Simulation summary

* InGa₃O₆ (space group Cm, #8), uniaxially strained by -1% along [001]: PBE lattice constant a 12.65 Å, lattice constant b 3.163 Å, lattice constant c 6.086 Å, density 5.908 g/cm³, mean distance to the nearest neighbour 1.933 Å, shortest distance from In to its first shell of neighbours 2.018 Å
* PbCl2-type BaBr₂, at 4 GPa: HSE06@PBE theoretical smallest direct gap 5.050 eV